RPBE predicts that TiO2 (space group I41/amd) (anatase structure, in shear on (010) along [100], other stresses relaxed) (remark: not checked against measurements; in r2SCAN an instability sets in before the peak) has a critical engineering shear strain at the stress peak of 35 %.
GGA-PBEsol gives potassium metatantalate (space group #221) (cubic perovskite structure, relaxed shear deformation along [1-10] on (110)) (remark: not checked against measurements; in r2SCAN an instability sets in before the peak) a critical engineering shear strain at the stress peak of 28 %.
r²SCAN predicts that niobium(III) nitride (space group #225) ((110)[001] shear loading, all other σij = 0) (remark: not checked against measurements; in r2SCAN the structure is unstable, or nearly so, even before it's strained; another distortion may set in much earlier; earlier instabilities weren't tested; the crystal gives way abruptly) has a critical engineering shear strain at the stress peak of 48.1 %.
RPBE gives ruthenium monosilicide (space group #221) ((123)[-1-11] shear loading, all other σij = 0) (remark: not checked against measurements; in r2SCAN an instability sets in before the peak) a critical engineering shear strain at the stress peak of 21 %.